Simulation summary

We ran HSE06 on L12 Ag3In and found that its D(E) averaged from about 0.2 eV below to about 0.2 eV above E_F is 0.250 states/eV per atom and its average Fermi velocity is 14.61 10⁵ m/s.